Sc6O (space group R-3); r²SCAN+rVV10; bulk modulus 73 GPa
Ca$_{2}$PN$_{3}$ (space group Cmce), gap: HSE06, wavelength: 589, thickness: 500; r²SCAN with independent particles and HSE06's gap; spread of the onset of absorption between polarisations 0.57 eV; absorption coefficient at 589 nm 0.00 per μm; limiting solar efficiency of a film 500 nm thick 0.0 %; electronic permittivity by independent particles 4.53; Abbe number 27.4
(10-10) Dy$_{3}$Hg$_{5}$Tl surface (space group P6$_{3}$/mcm); r²SCAN (remark: on the DyHg2 side of (10−10), next to Dy); barrier to splitting adsorbed H2 in r2SCAN 0.33 eV; barrier to splitting gaseous H2 in r2SCAN 0.092 eV; transition-state energy for splitting H2 in r2SCAN 0.09 eV
La$_{2}$AlGe (space group Amm2); r²SCAN; bulk modulus 56 GPa
Ta$_{2}$CoB$_{2}$ (space group Immm); r²SCAN; shear modulus 204 GPa; Young's modulus 494 GPa
La$_{2}$SnTe (space group C2/c); r²SCAN+rVV10; energy of the cheapest swap of two unlike atoms 0.15 eV
(103) LaMn$_{2}$Si$_{2}$ surface (space group I4/mmm); r²SCAN; work function 3.55 eV
Y2Ni21B6 (space group Fm-3m); r²SCAN; density 8.27 g/cm³; energy above competing phases 17 meV/atom; cohesive energy 5.24 eV/atom; states at Fermi level 0.52 per eV per atom
RhHf6Mo11O48 (space group Cm); r²SCAN+rVV10; computed band gap 0.62 eV
NdZnSbO (space group P4/nmm); HSE (remark: 4f levels left out); computed least direct gap 0.86 eV
Ta$_{4}$NbSi$_{3}$ (space group I4/mcm); r²SCAN; net moment 0.00 μB per atom
(114) Mg$_{4}$In$_{2}$N surface (space group I4$_{1}$/amd); r²SCAN (remark: perhaps lowered by a distortion); surface energy 0.91 J/m²